Simulation summary

Calculations on a neutral Cu vacancy defect (VCu) (6-fold site) in Sc3Cu4Sn2 in P31m, trigonal (27-atom supercell) with r2SCAN+SOC yield a density of states within about 0.4 eV of the Fermi level of 0.581 states/eV per atom.

With mBEEF, we obtain for a neutral Sn-on-Hf antisite (6-fold site) in Hf3SnN2 in P63/mmc (36-atom cell) a density of states within about 0.4 eV of the Fermi level of 0.277 states/eV per atom.

With r2SCAN+rVV10, we obtain for MnCuZn6 in P4/mmm, tetragonal a density of states within about 0.4 eV of the Fermi level of 0.282 states/eV per atom, a spin polarisation near the Fermi level of -30.28 % and a largest spin moment on one atom of 3.697 μB.

With TASK, we obtain for SrNiS3 in P63/mmc, hexagonal a density of states within about 0.4 eV of the Fermi level of 0.375 states/eV per atom.

Calculations on Pd substituting for Bi in La2BiO2 in I4/mmm (1 in 5) with r2SCAN meta-GGA yield a density of states within about 0.4 eV of the Fermi level of 0.188 states/eV per atom.

With HSE06 hybrid DFT, we obtain for a substitutional Ru impurity at the Fe site (RuFe) in MnFeSi2 in P4/mmm, tetragonal (1 of 8 replaced) a density of states within about 0.4 eV of the Fermi level of 0.467 states/eV per atom.

With LAK, we obtain for In2NSb in Pmc21 a density of states within about 0.4 eV of the Fermi level of 0.161 states/eV per atom.

Calculations on Nb5Se4 in I4/m with GFN1-xTB (tight binding) (remark: doubtful: the average over energy may be far from the value at the Fermi level itself, and can even change the other way) yield a density of states within about 0.4 eV of the Fermi level of 1.455 states/eV per atom.

Calculations on a substitutional Rh impurity at the Cu site (RhCu) in CaCu2O3 in Pmmn, orthorhombic (25% Rh substitution) with LDA+U yield a density of states within about 0.4 eV of the Fermi level of 0.454 states/eV per atom.

Calculations on a substitutional La impurity at the Y site (LaY) (next to 3 As and 3 Te) in Y3AsTe2 in P-3m1, trigonal (1 of 12 replaced) with r2SCAN meta-GGA yield a density of states within about 0.4 eV of the Fermi level of 0.480 states/eV per atom.

Calculations on a neutral Ta-on-W antisite defect (TaW) (14-fold site) in Ta2W3Mo2 in C2/m, monoclinic (28-atom supercell) with OFR2 yield a density of states within about 0.4 eV of the Fermi level of 0.567 states/eV per atom.

Calculations on a substitutional Cd impurity at the Cu site (CdCu) (4-fold site) in Cu3InO6 in Cmmm, orthorhombic (1 of 9 replaced) with r2SCAN meta-GGA yield a density of states within about 0.4 eV of the Fermi level of 0.259 states/eV per atom, a spin polarisation near the Fermi level of -14.94 %, a net spin moment of the cell of 10.78 μB and a largest spin moment on one atom of 0.940 μB.

Calculations on substitutional Ag (AgIr) in fcc Ir in Fm-3m, cubic (1 of 27 replaced) with DFT (PBEsol) yield a density of states within about 0.4 eV of the Fermi level of 0.990 states/eV per atom.

With HSE06 hybrid DFT, we obtain for a substitutional Sn impurity at the Ge site (SnGe) (next to 4 Ge and 4 Hf) in HfAgGe2 in P4/nmm, tetragonal (1 of 16 replaced) a density of states within about 0.4 eV of the Fermi level of 0.333 states/eV per atom.

Calculations on a neutral Ru vacancy defect (VRu) (next to 6 Al, 2 Nb and 6 Ru) in NbRu5NiAl5 in I-4m2, tetragonal (24-atom supercell) with GAM yield a density of states within about 0.4 eV of the Fermi level of 0.399 states/eV per atom.

With DFT (PBEsol), we obtain for a substitutional Ni impurity at the Fe site (NiFe) in La2FeIn8 in P4/mmm, tetragonal (1 of 4 replaced) (remark: not the ground state; doubtful) a density of states within about 0.4 eV of the Fermi level of 0.521 states/eV per atom, a spin polarisation near the Fermi level of -4.63 %, a net spin moment of the cell of 1.392 μB and a largest spin moment on one atom of 1.894 μB.